Simulation summary

[DFT-LDA] In4Bi3 [R-3], neutral missing In atom (v(In)) (site 2 of 3), 28-site supercell, μ_In at the In-rich limit (remark: doubtful: it includes the strain energy of another functional's geometry): E_f = 0.23 eV
[SevenNet-0 (machine-learned potential)] MgNbPd6 [P4/mmm], neutral Mg-on-Nb antisite, 32-atom cell, from the pure elements: E_f = -0.17 eV
[DFT-LDA] Ga3AlTeSe3 [P3m1], neutral missing Se atom (v(Se)) (site 1 of 6), 64-atom cell, chemical potentials of the pure elements (remark: doubtful: it includes the strain energy of another functional's geometry): E_f = 2.41 eV
[HSE06 hybrid DFT] InGaAlAs3 [C2], neutral missing Al atom (v(Al)) (site 2 of 2), 36-atom cell, chemical potentials of the pure elements (remark: doubtful: it includes the strain energy of another functional's geometry): E_f = 4.58 eV